Simulation summary

[rev-vdW-DF2] reaction CH* → C* + H* on Al/Cu-terminated η2-CuAl(001) (axes b < c < a): C-H bond length in the transition state (breaking bond) = 1.81 Å, magnitude of the TS imaginary frequency with the slab atoms held fixed = 1004 cm-1, net charge on the adsorbate at the saddle point (Bader partitioning) = -2.23 e, E_ZPE(TS) − E_ZPE(IS) = -0.16 eV
[rev-vdW-DF2] surface decomposition of C2H2* to CHC* + H* on the Al termination of Ni2Al3(10-11): C-H bond length in the transition state (breaking bond) = 1.86 Å, magnitude of the TS imaginary frequency with the slab atoms held fixed = 689 cm-1, net charge on the adsorbate at the saddle point (Bader partitioning) = -2.82 e, E_ZPE(TS) − E_ZPE(IS) = -0.15 eV
[rev-vdW-DF2] loss of one H atom from adsorbed CH3C(CH)NCCHN to the Co/Si-terminated CoSi2(110) surface, leaving CH2C(CH)NCCHN* and H*: C-H bond length in the transition state (breaking bond) = 1.55 Å, magnitude of the TS imaginary frequency with the slab atoms held fixed = 862 cm-1, net charge on the adsorbate at the saddle point (Bader partitioning) = -3.57 e, E_ZPE(TS) − E_ZPE(IS) = -0.15 eV
[rev-vdW-DF2] reaction Ir(CH2CHCHCH2)(Cp)* → Ir(CH2CHCCH2)(Cp)* + H* on Ir(211) precovered with 7.7 O per nm², 1.82 nm² cell (remark: the barrier may be too high, as the path starts above the reactants' lowest state): C-H bond length in the transition state (breaking bond) = 1.50 Å, magnitude of the TS imaginary frequency with the slab atoms held fixed = 767 cm-1, net charge on the adsorbate at the saddle point (Bader partitioning) = 0.52 e, E_ZPE(TS) − E_ZPE(IS) = -0.14 eV